{"formula": "SnPb3SSe3", "sg": "Amm2", "case": "neutral native selenium interstitial (Se_{i}), relative to the pure elements, supercell of 32 atoms", "xc": "AM05", "remark": "doubtful: it includes the strain energy of another functional's geometry", "defect formation enthalpy ΔH_f [eV]": 1.23}
{"formula": "rhodium(III) fluoride", "sg": "Fd-3m", "case": "neutral fluorine-site vacancy (V_{F}), supercell of 32 atoms, under fluorine-rich conditions", "xc": "HSE", "remark": "doubtful: it includes the strain energy of another functional's geometry", "defect formation enthalpy ΔH_f [eV]": 4.26}